Simulation summary

When Cl_B (site 1 of 3) in Ta3W3B4 in Cm (1 in 12) is calculated with SevenNet-l3i5 (machine-learned potential), the substitution energy is 3.84 eV.
When Mg substituting for Bi in Pd6ZnBi in P4/mmm (1 in 4) is calculated with r2SCAN+SOC (remark: doubtful: it includes the strain energy of another functional's geometry), the substitution energy is -0.86 eV.
We ran BLYP on Mg substituting for Mn in MnPd5S in P4/mmm (1 in 4) (remark: doubtful: it includes the strain energy of another functional's geometry) and found that its substitution energy is -1.37 eV.
We ran PET-OMat-S (machine-learned potential) on Ga substituting for Al (site 1 of 2) in In4Al2P5As in Pmm2 (1 in 4) and found that its substitution energy is 0.44 eV.